Computed values

* H₂PPd₆ (P4/mmm): DFT-r2SCAN net magnetization 0.00 μB per atom